{"compound": "hexagonal AlN", "space_group": "P6₃/mmc", "method": "PBEsol", "heat of formation [eV per atom]": -1.2, "experimental value": "AlN (P63mc): formation enthalpy = -76.47 kcal/mol (single crystal, 298.15 K, direct nitridation calorimetry)"}